Calculated properties

RPBE run on single Ru adatom at a type-A step edge (square microfacet) of Ru(0001) with every third edge atom replaced by Al (remark: the same calculation in r2SCAN+rVV10 missed its lab check on barriers; the added element's arrangement is assumed) finished: hopping activation energy on the upper side of the step, on the terrace = 0.740 eV, Ea for hopping along the step foot = 1.299 eV, step-down diffusion barrier via the hopping mechanism, relative to the upper-edge site = 0.915 eV, Ehrlich–Schwoebel barrier for hopping (step-descent saddle energy minus terrace saddle energy) = 0.365 eV, step-edge exchange barrier for downward transport, referenced to the adatom at the upper edge = 0.466 eV, ΔEES for the exchange mechanism, ETS(descent) − ETS(terrace) = -0.084 eV
RPBE run on a single Cu adatom at an A step (with a square microfacet), with Ru in every second site of its edge, of Cu(111) (remark: the same calculation in r2SCAN+rVV10 missed its lab check on barriers; the added element's arrangement is assumed) finished: hopping activation energy on the upper side of the step, on the terrace = 0.087 eV, Ea for hopping along the step foot = 0.392 eV, step-down diffusion barrier via the hopping mechanism, relative to the upper-edge site = 0.301 eV, Ehrlich–Schwoebel barrier for hopping (step-descent saddle energy minus terrace saddle energy) = 0.052 eV, step-edge exchange barrier for downward transport, referenced to the adatom at the upper edge = 0.156 eV, ΔEES for the exchange mechanism, ETS(descent) − ETS(terrace) = -0.093 eV
r2SCAN+rVV10 run on a single Ir adatom at an A step (with a square microfacet), with Zn in every second site of its edge, of Ir(111) (remark: this method missed its lab check on barriers; the adatom is metastable, as it's lower once it enters or rearranges the surface; the added element's arrangement is assumed) finished: hopping activation energy on the upper side of the step, on the terrace = 0.444 eV, Ea for hopping along the step foot = 1.410 eV, step-down diffusion barrier via the hopping mechanism, relative to the upper-edge site = 1.090 eV, Ehrlich–Schwoebel barrier for hopping (step-descent saddle energy minus terrace saddle energy) = 0.469 eV, step-edge exchange barrier for downward transport, referenced to the adatom at the upper edge = 0.066 eV, ΔEES for the exchange mechanism, ETS(descent) − ETS(terrace) = -0.555 eV
r2SCAN+rVV10 run on lone rhodium adatom at a B step on Rh(111) whose edge has tantalum in every second site (remark: this method missed its lab check on barriers; the slab's magnetism may be an artefact; the added element's arrangement is assumed) finished: hopping activation energy on the upper side of the step, on the terrace = 0.204 eV, Ea for hopping along the step foot = 0.809 eV, step-down diffusion barrier via the hopping mechanism, relative to the upper-edge site = 0.463 eV, Ehrlich–Schwoebel barrier for hopping (step-descent saddle energy minus terrace saddle energy) = -0.159 eV, step-edge exchange barrier for downward transport, referenced to the adatom at the upper edge = 0.179 eV, ΔEES for the exchange mechanism, ETS(descent) − ETS(terrace) = -0.443 eV